First-principles data

aqueous [Sr(H3SiO4)(H2O)6]⁺ (dodecahedral, singlet, ligand bound by 1 O and 1 OH, protonated at O ×2 and coordinated O; ligand, in any protonation state: silicate) was studied in B3LYP-D4/C-PCM with 12 explicit outer waters, where its mean bond length from Sr to the ligand's OH equals 2.604 Å, its Sr–O(ligand) distance (mean) equals 2.653 Å, its mean Sr–O(water) bond distance equals 2.658 Å, its number of solute–H···OH₂ hydrogen bonds to the outer waters equals 12 and its number of H-bonds accepted by the solute from the outer waters equals 5.

A C atom (in C9H17N2Zr; bonded to 3 H and N; one of 4 alike) of the adsorbed product of the step N-H* + ZrCp(NMe2)3 → N-Zr(C5H5)(NMe2)2* + HNMe2 on β-Si3N4(0001) with 6.0 NH2 and 6.0 NH per nm² (coverage 0.67 per nm²) was studied in r2SCAN+rVV10 (remark: the product may have lower forms), where its smallest bonded C–H distance equals 1.09 Å, its C-H bond length (max) equals 1.10 Å, its internuclear distance of the carbon-nitrogen bond equals 1.45 Å and its height relative to the topmost heavy atom of the surface before adsorption equals 2.7 Å.

Within r2SCAN+rVV10//rev-vdW-DF2, the surface reaction SiFN(CH3)2(a) → N(CH3)2(a) + SiF(a) over Si-terminated IrSi(011) (axes b < a < c) (remark: the same calculation in rev-vdW-DF2 missed its lab check) is found to have an E_a from the adsorbed reactant of 0.88 eV.

Within GGA-PBEsol, the band of the rock of CH3 bonded to O (4 modes per cell) at the reacting site after the step O-H* + Si(nPr)(OMe)3 → O-Si(nPr)(OMe)2* + MeOH on amorphous SiO2 surface model (OH coverage = 4.1 nm⁻²) (1.5 nm² cell) (remark: not checked against measurements; one small patch, and a learned potential made the glass; the product may have lower forms) is found to have an IR intensity per cell with the field normal to the surface of 71 km/mol.

Within HSE06 ΔSCF on r2SCAN+rVV10 geometries, an Al atom (in C2H6Al; bonded to 2 C, and to 2 N of the surface) of the adsorbed product of the step N-H* + AlMe3 → N-AlMe2* + CH4 on AlN(10-10) fully covered with Al-NH2 and N-H groups (one NH2 per top Al, one H per top N) (coverage 1.08 per nm²) (remark: not checked against measurements; the product may have lower forms) is found to have an Al 2p3/2 CLS (ref. Al bonded to 3 C in TMAl gas) of -2.17 eV.

An O atom (bonded to 1 Si at 1.60 Å and 1 Al at 1.76 Å with an angle of 143°; 1.4 Å into the amorphous SiO2 from the interface) in a stack of a-Al2O3/a-SiO2 stack was studied in r2SCAN ΔSCF on HSE06 geometries (remark: atoms' shifts narrowly missed their lab check; one small model of the interface; includes this model's interface dipole), where its ΔBE(O 1s) vs. the amorphous Al2O3 interior mean equals -0.59 eV.

A surface Si atom (bonded to Cl and 2 Si, and to Cl of the adsorbate; 1.6 Å below the adsorbate-free surface's top heavy atom) beside reacted Cl2 (split into 2 × Cl (on Si)) on Si(100)-(2×1) with the dangling bond of every dimer atom saturated by one Cl (coverage 0.85 per nm²) was studied in r2SCAN on r2SCAN+rVV10 geometries (remark: other products may be lower), where its Bader charge on Si in the ground state equals 1.33 e and its q_Bader(Si) with the core hole (hole charge included) equals 0.41 e.

Within PBEsol on r2SCAN+rVV10 geometries, a freestanding ZrO2 membrane with (101) faces and 6 cation layers, derived from the tetragonal P42/nmc polymorph (indexed on a 3.6 × 3.6 × 5.2 Å cell, bare, doped with 2 La for Zr and 1 O vacancy per 45 Å² cell, dopants in the middle layers) (remark: not checked against measurements; the doped film is only metastable) is found to have a solution energy (hexagonal La2O3 consumed, monoclinic ZrO2 formed) of -0.023 eV per La and an absolute value of the change in the vacuum potential jump on dopant incorporation of 0.44 eV.

Copper on the barium site in rhombohedral barium metatitanate in R3m was studied in r2SCAN with HSE06 band edges (remark: this method missed its lab check), where its highest stable charge q equals 1 e and its minimum stable charge q_min equals -1 e.

Within HSE06-D3//r2SCAN+rVV10, tricarbonyl(1,3-cyclohexadiene)ruthenium adsorbed on 4H-SiC(0001), with one OH on each top Si atom (coverage 1.02 per nm², intact) (remark: not checked against measurements; an idealized termination) is found to have an adsorbate binding energy E_b (more negative = stronger binding) of -0.62 eV.

Within HSE06 (relaxed in HSE06), V_O defect in amorphous In-Ga-Zn oxide, In/Ga/Zn = 2/1/1 (remark: a learned potential made the glass; not checked against measurements) is found to have a σ(E_m,min) over sites, single vacancy hop, q = +2 of 0.27 eV.

Within LAK on r2SCAN geometries, an O atom (bonded to 3 In; to 3 In and 1 Zn without the defect; 2.60 Å from the defect) at an O vacancy (charge +2; the missing O was bonded to 4 In; nearest metals In at 2.1 Å, In at 2.3 Å, In at 2.6 Å, In at 2.7 Å and Zn at 3.0 Å) in a-InZnO (In:Zn = 1:1) (remark: such values missed their lab check; a learned potential made the glass; includes a lasting rearrangement of the glass) is found to have a C_Q(¹⁷O) of 2.95 MHz.